{"compound": "CdZn3Te4", "space_group": "Amm2", "method": "PET-MAD-S 1.6 (machine-learned potential)", "E_form [eV/atom]": -0.58}
{"compound": "SrMgCo2Si2", "space_group": "P-3m1", "method": "DFT-HSE06", "remark": "doubtful", "E_form [eV/atom]": -0.32}